## Al2CoTeO8(100) (Cmmm, no. 65), 9.2 Å slab
HSE12s results
magnetic moment: 0.08 μB/atom

## CoPt2 (I4/mmm)
HISS results
magnetic moment: 0.92 μB/atom

## low-temperature chromium triiodide, free-standing 2D crystal, 1-layer slab
MVS results
magnetic moment: 0.75 μB/atom

## CoMnTe2 (P-4m2, no. 115), free-standing 2D crystal, 1-layer slab
DFT (LDA) results
remark: doubtful: the cells may be in different spin or electronic states, so their differences needn't come from the stated change
magnetic moment: 0.84 μB/atom

## NpI3 (neptunium triiodide) (Cmcm, no. 63)
rVV10 results
magnetic moment: 1.00 μB/atom

## Sn2MoO6(001) (P4_2/mnm, no. 136), 4.9 Å slab
HISS results
magnetic moment: 0.00 μB/atom

## hexagonal InNi3(10-10), 13.7 Å slab
DFT-PBEsol results
magnetic moment: 0.14 μB/atom

## Sn4Pt3IrMn4 (P-43m, no. 215)
TM results
magnetic moment: 1.22 μB/atom